Computed values

Calculations on the loss of one F atom from adsorbed RuOF to the Ru(0001) surface, leaving RuO* and F*, at a zinc precoverage of 13.8 atoms per nm² (surface cell area 1.02 nm²) with RPBE//rev-vdW-DF2 (remark: this method puts whole depositions too far uphill; the surface itself rearranges) yield a reaction energy with each species adsorbed separately of -0.57 eV.